Computed values

Calculations on anti-Ruddlesden-Popper Ca₄Sb₂O with PBE (remark: without LO-TO splitting) yield a highest optical phonon frequency at Γ of 324 1/cm.
Calculations on rock-salt SnSe in Fm-3m (+0.75% uniaxial strain along [001]) with PBEsol (remark: without LO-TO splitting) yield a highest optical phonon frequency at Γ of 38 1/cm.
With EAM (force field), we obtain for hcp gold in P6₃/mmc ((112̄0) in-plane biaxial strain of -0.8%) (remark: without LO-TO splitting) a highest optical phonon frequency at Γ of 134 1/cm.
Calculations on Si2GeSn in P3m1 (+1.5% biaxial strain in the (0001) plane) with PET-OMAD-S (machine-learned potential) (remark: without LO-TO splitting) yield a highest optical phonon frequency at Γ of 367 1/cm.